Calculated properties

According to HSE06+SOC, conduction-band electrons in CuCoPtS4 in Imma, no. 74 has an absolute Seebeck coefficient S(T = 300 K) at doping level N = 1e+18 cm⁻³ of -518 uV/K, an absolute Seebeck coefficient S(T = 300 K) at doping level N = 1e+19 cm⁻³ of -323 uV/K, an absolute Seebeck coefficient S(T = 300 K) at doping level N = 1e+20 cm⁻³ of -151 uV/K and an absolute Seebeck coefficient S(T = 300 K) at doping level N = 1e+21 cm⁻³ of -51 uV/K.